Computed values

When BaSm5Al3Si9ON20 (P1) is calculated with HSE06, of the electrons alone, at long wavelengths, the Δn is 0.023 and the RI is 2.174.
We ran PBE0, of the electrons alone, at long wavelengths on Dy2SiO5 (C2/c) and found that its Δn is 0.023 and its RI is 1.781.
When thortveitite-type Cd2As2O7 (C2/m) is calculated with r2SCANh, of the electrons alone, at long wavelengths, the Δn is 0.041 and the RI is 1.803.
We ran r2SCAN, of the electrons alone, at long wavelengths on ZrSn2O6 (P-31m) and found that its Δn is 0.056 and its RI is 2.081.
We ran r2SCAN, of the electrons alone, at long wavelengths on Cu2MgGeSe4 (Pmn21) and found that its Δn is 0.195 and its RI is 2.959.
When rhombohedral Mg3TeO6 (R-3) is calculated with r2SCAN, of the electrons alone, at long wavelengths, the Δn is 0.014 and the RI is 1.763.
We ran HSE06, of the electrons alone, at long wavelengths on LaCu3S3 (P-31m) and found that its Δn is 0.146 and its RI is 2.707.
We ran HSE06, on the structure from r2SCAN+U, of the electrons alone, at long wavelengths on orthorhombic GaFeMnO4 (Imma) and found that its Δn is 0.025 and its RI is 2.124.